DFT results

formula; space group; case; method; result
ordered K2S0.5Se0.5; #166; -; DFT-PBEsol; "elastic stiffness coefficient c33 30.12 GPa; elastic stiffness coefficient c44 10.18 GPa; Poisson's ratio ν_H in the Hill approximation 0.287; aggregate compressional wave velocity V_P 3.832 km s⁻¹; polycrystalline transverse sound velocity 2.095 km s⁻¹; θ_D^el 212.8 K"
BaRuCoAs2; #119; -; hybrid DFT (HSE06); "elastic stiffness coefficient c33 110.3 GPa; elastic stiffness coefficient c44 40.73 GPa; Poisson's ratio ν_H in the Hill approximation 0.254; aggregate compressional wave velocity V_P 4.601 km s⁻¹; polycrystalline transverse sound velocity 2.642 km s⁻¹; θ_D^el 320.9 K"
ScLaRu2Sn2; P4mm; -; DFT-PBEsol; "elastic stiffness coefficient c33 96.09 GPa; elastic stiffness coefficient c44 6.50 GPa; isotropically averaged Drude plasma energy 2.703 eV; Drude ħω_p (ab-plane component) 2.898 eV; intraband plasma energy for polarisation parallel to the c axis 2.262 eV; direction-averaged ρλ 21.90 10⁻¹⁶ Ω m²"
Ca2Rh3As; R-3m; -; HSE12s; "elastic stiffness coefficient c33 227.1 GPa; elastic stiffness coefficient c44 37.23 GPa; Poisson's ratio ν_H in the Hill approximation 0.318; aggregate compressional wave velocity V_P 5.174 km s⁻¹; polycrystalline transverse sound velocity 2.673 km s⁻¹; θ_D^el 344.4 K"
Zr3Se4Te2; #164; -; rVV10; "elastic stiffness coefficient c33 42.40 GPa; elastic stiffness coefficient c44 11.34 GPa; Poisson's ratio ν_H in the Hill approximation 0.247"
CsAgF2; #166; -; DFT-PBEsol; "elastic stiffness coefficient c33 40.28 GPa; elastic stiffness coefficient c44 1.64 GPa; Poisson's ratio ν_H in the Hill approximation 0.421; aggregate compressional wave velocity V_P 2.161 km s⁻¹; polycrystalline transverse sound velocity 0.798 km s⁻¹; θ_D^el 87.44 K"
Mg2PtZn3; #166; -; DFT-PBEsol; "elastic stiffness coefficient c33 224.1 GPa; elastic stiffness coefficient c44 70.05 GPa; Poisson's ratio ν_H in the Hill approximation 0.249; aggregate compressional wave velocity V_P 4.924 km s⁻¹; polycrystalline transverse sound velocity 2.846 km s⁻¹; θ_D^el 375.4 K"
PbGeSi4; #156; -; DFT-PBEsol; "elastic stiffness coefficient c33 140.5 GPa; elastic stiffness coefficient c44 36.71 GPa; Poisson's ratio ν_H in the Hill approximation 0.269; aggregate compressional wave velocity V_P 5.013 km s⁻¹; polycrystalline transverse sound velocity 2.820 km s⁻¹; θ_D^el 327.3 K"
La3AuIn2; #123; -; DFT-PBEsol; "elastic stiffness coefficient c33 74.34 GPa; elastic stiffness coefficient c44 29.50 GPa; isotropically averaged Drude plasma energy 3.848 eV; Drude ħω_p (ab-plane component) 3.670 eV; intraband plasma energy for polarisation parallel to the c axis 4.181 eV; direction-averaged ρλ 15.91 10⁻¹⁶ Ω m²"
KVCl6; #148; -; DFT (LDA); "elastic stiffness coefficient c33 48.28 GPa; elastic stiffness coefficient c44 14.41 GPa; Poisson's ratio ν_H in the Hill approximation 0.326; aggregate compressional wave velocity V_P 3.732 km s⁻¹; polycrystalline transverse sound velocity 1.895 km s⁻¹; θ_D^el 226.1 K"
BeInAlSe4; I-4; -; DFT (r2SCAN); "elastic stiffness coefficient c33 69.41 GPa; elastic stiffness coefficient c44 37.39 GPa; Poisson's ratio ν_H in the Hill approximation 0.258; aggregate compressional wave velocity V_P 4.255 km s⁻¹; polycrystalline transverse sound velocity 2.430 km s⁻¹; θ_D^el 277.7 K"
TiPt2S3Se3; #156; -; rVV10; "elastic stiffness coefficient c33 35.48 GPa; elastic stiffness coefficient c44 20.06 GPa; Poisson's ratio ν_H in the Hill approximation 0.244"
Ti4WCo3; P4/mmm; -; DFT-PBEsol; "elastic stiffness coefficient c33 314.6 GPa; elastic stiffness coefficient c44 58.62 GPa; Poisson's ratio ν_H in the Hill approximation 0.361; aggregate compressional wave velocity V_P 5.669 km s⁻¹; polycrystalline transverse sound velocity 2.646 km s⁻¹; θ_D^el 373.5 K"
Y3Au2CuAl3; #189; -; DFT-PBEsol; "elastic stiffness coefficient c33 130.7 GPa; elastic stiffness coefficient c44 74.32 GPa; Poisson's ratio ν_H in the Hill approximation 0.291; aggregate compressional wave velocity V_P 4.669 km s⁻¹; polycrystalline transverse sound velocity 2.536 km s⁻¹; θ_D^el 311.6 K"
AgCuCdSiTe4; I-4; -; DFT-PBEsol; "elastic stiffness coefficient c33 64.73 GPa; elastic stiffness coefficient c44 25.94 GPa; Poisson's ratio ν_H in the Hill approximation 0.339; aggregate compressional wave velocity V_P 3.615 km s⁻¹; polycrystalline transverse sound velocity 1.783 km s⁻¹; θ_D^el 194.4 K"
TiTaAgAl5; #123; -; DFT-PBEsol; "elastic stiffness coefficient c33 205.7 GPa; elastic stiffness coefficient c44 66.11 GPa; Poisson's ratio ν_H in the Hill approximation 0.268; aggregate compressional wave velocity V_P 5.909 km s⁻¹; polycrystalline transverse sound velocity 3.325 km s⁻¹; θ_D^el 436.9 K"
CaNiCu4; P-6m2; -; DFT-PBEsol; "elastic stiffness coefficient c33 230.9 GPa; elastic stiffness coefficient c44 57.88 GPa; isotropically averaged Drude plasma energy 4.903 eV; Drude ħω_p (ab-plane component) 4.870 eV; intraband plasma energy for polarisation parallel to the c axis 4.967 eV; direction-averaged ρλ 13.26 10⁻¹⁶ Ω m²"
Ba2ZnAu; #156; -; DFT-PBEsol; "elastic stiffness coefficient c33 28.39 GPa; elastic stiffness coefficient c44 4.14 GPa; isotropically averaged Drude plasma energy 2.688 eV; Drude ħω_p (ab-plane component) 2.731 eV; intraband plasma energy for polarisation parallel to the c axis 2.599 eV; direction-averaged ρλ 20.57 10⁻¹⁶ Ω m²"
MgZnC2N4; #166; 1 + 1 superlattice; DFT-PBEsol; "elastic stiffness coefficient c33 397.1 GPa; elastic stiffness coefficient c44 5.65 GPa; Poisson's ratio ν_H in the Hill approximation 0.386"
LaCuO2; #194; -; AM05; "elastic stiffness coefficient c33 201.4 GPa; elastic stiffness coefficient c44 11.15 GPa; Poisson's ratio ν_H in the Hill approximation 0.381"
Rb3AuI2; I4/mmm; -; hybrid DFT (HSE06); "elastic stiffness coefficient c33 22.37 GPa; elastic stiffness coefficient c44 3.05 GPa; Poisson's ratio ν_H in the Hill approximation 0.279; aggregate compressional wave velocity V_P 2.031 km s⁻¹; polycrystalline transverse sound velocity 1.125 km s⁻¹; θ_D^el 101.4 K"
Ti2IrNi3; R-3m; -; DFT-PBEsol; "elastic stiffness coefficient c33 359.2 GPa; elastic stiffness coefficient c44 104.2 GPa; direction-averaged ρλ 12.43 10⁻¹⁶ Ω m²; ab-plane ρ × λ 13.40 10⁻¹⁶ Ω m²; ρλ along the c-axis 10.85 10⁻¹⁶ Ω m²; Poisson's ratio ν_H in the Hill approximation 0.300"
LaZrCo2Ga2; P-3m1; -; DFT-PBEsol; "elastic stiffness coefficient c33 148.6 GPa; elastic stiffness coefficient c44 49.05 GPa; Poisson's ratio ν_H in the Hill approximation 0.296; aggregate compressional wave velocity V_P 4.736 km s⁻¹; polycrystalline transverse sound velocity 2.551 km s⁻¹; θ_D^el 323.1 K"
ZrV2C2; R-3m; -; DFT-PBEsol; "elastic stiffness coefficient c33 408.7 GPa; elastic stiffness coefficient c44 77.96 GPa; Poisson's ratio ν_H in the Hill approximation 0.283; aggregate compressional wave velocity V_P 7.645 km s⁻¹; polycrystalline transverse sound velocity 4.206 km s⁻¹; θ_D^el 617.3 K"